First-principles data

Task: estimate the rev-vdW-DF2 result for the splitting of surface-bound MoO2(NH3)Cl2 into surface-bound MoO2(NH2)Cl2 and one hydrogen adatom on the (001) face of beta-Mo2N terminated by molybdenum and nitrogen (remark: this method missed its lab check; only an estimate, as no saddle converged).
Answer: E_TS − E_IS, with the adsorbed reactant as initial state 2.04 eV

Q: What does PBEsol + transition-state theory with r2SCAN vibrations give for interstitial Co in CoSi (P213) (remark: the same calculation in r2SCAN missed its lab check on diffusion in compounds)?
A: The log10(D_defect / cm² s⁻¹) at 300 °C is -12.9.